Simulation summary

Within r²SCAN with HSE06 band edges, N vacancy in ZnAl2GeN4 (I-42m) (in equilibrium with the phases into which the crystal would decompose) is found to have a formation energy with Fermi level in mid gap of 2.74 eV.